Simulation summary

When Ba2 Pd1 (#164) is calculated with r2SCAN+rVV10, the ΔEf is -0.40 eV per atom.
We ran r2SCAN+U on Mn2ScWO6 (P1) and found that its ΔEf is -2.54 eV per atom.
We ran DFT-r2SCAN on Pb1 Ta3 (#223) and found that its ρ is 16.35 g/cm^3, its decomposition energy (negative if stable) is 213 meV per atom, its crystal binding energy relative to isolated atoms is 6.46 eV per atom and its DOS at the Fermi level is 1.01 per eV per atom.
When B2 Ir3 U1 (#191) is calculated with DFT-PBE, the highest magnetic moment on any atom is 1.99 Bohr magnetons, the saturation magnetization is 0.30 T, the Fermi-level spin polarization magnitude is 73 % and the energy by which FM order is favored over the best competing order is 3 meV per magnetic atom.
We ran DFT-HSE06 on As1 Na1 V1 (#129) and found that its Eg^HSE06 is 0.29 eV.
We ran the learned potential PET-MAD, at its own relaxed structure and not DFT's on Cu1 F4 Sr1 (#127) and found that its relaxed volume (MLIP only) is 14.12 A^3/atom, its formation energy (MLIP relaxation, no DFT) is -2.939 eV per atom and its energy above hull after MLIP-only relaxation is 45 meV per atom.
We ran DFT-r2SCAN on ZnHfN2 (P63mc) and found that its ρ is 9.36 g/cm^3, its decomposition energy (negative if stable) is -66 meV per atom and its crystal binding energy relative to isolated atoms is 5.52 eV per atom.
When Ge1 O7 Ta2 (#9) is calculated with DFT-PBE, the total magnetic moment per atom is 0.00 Bohr magnetons per atom.